DFT results

GGA-PBE gives a neutral Se vacancy in Zn2SeS (P-4m2) (under +2% of biaxial strain in the (001) plane, 32-atom cell, from the pure elements) (remark: doubtful: it includes the strain energy of another functional's geometry) an E_f of 3.17 eV. GGA-PBE gives a neutral oxygen monovacancy (next to 1 Ga, 2 In and 1 Zn) in orthorhombic ZnGaInO4 (#74) (28-atom cell, from the pure elements) (remark: doubtful: it includes the strain energy of another functional's geometry) an E_f of 3.80 eV. LDA predicts that a neutral boron interstitial in trigonal MoTiN2 (#164) (36-atom cell, from the pure elements) (remark: doubtful: it includes the strain energy of another functional's geometry) has an E_f of 2.04 eV. AM05 predicts that a neutral silicon-on-tin antisite (site 2 of 2) in monoclinic ordered SnGe0.5Si1.5N4 (#6) (28-atom cell, from the pure elements) (remark: doubtful: it includes the strain energy of another functional's geometry) has an E_f of -3.99 eV. SCAN gives a neutral tin monovacancy (site 1 of 5) in trigonal Sn5SiGe6 (#156) (36-atom cell, from the pure elements) (remark: doubtful: it includes the strain energy of another functional's geometry) an E_f of 2.44 eV. rev-vdW-DF2 gives a neutral tellurium monovacancy (next to 3 Sb) in rhombohedral GeSb2Te4 (#160) (28-atom cell, from the pure elements) an E_f of 1.52 eV. GGA-PBEsol predicts that a neutral copper interstitial in trigonal TeSe (#154) (24-atom cell, Se-rich) (remark: doubtful: it includes the strain energy of another functional's geometry) has an E_f of 0.93 eV. r2SCAN+rVV10 predicts that a neutral palladium-on-tantalum antisite in monoclinic PdTa2Se6 (#12) (27-atom cell, from the pure elements) (remark: doubtful: it includes the strain energy of another functional's geometry) has an E_f of 3.44 eV. LDA gives a neutral H interstitial in Co2HfSi2 (I4/mmm) (25-atom cell, from the pure elements) (remark: doubtful: it includes the strain energy of another functional's geometry) an E_f of 0.19 eV. GGA-PBEsol predicts that a neutral antimony-on-tellurium antisite (site 1 of 5) in triclinic ordered BiSbS0.5Te2.5 (#1) (30-atom cell, from the pure elements) (remark: doubtful) has an E_f of 0.56 eV. GGA-PBE predicts that a neutral silicon monovacancy (site 2 of 3) in trigonal PbSiC2 (#156) (36-atom cell, from the pure elements) (remark: doubtful: it includes the strain energy of another functional's geometry) has an E_f of 5.82 eV. PET-OMAD-S (machine-learned potential) predicts that a neutral sulfur monovacancy (next to 3 Hf) in a sheet of SnHf2S6 (27-atom cell, from the pure elements) has an E_f of 2.67 eV.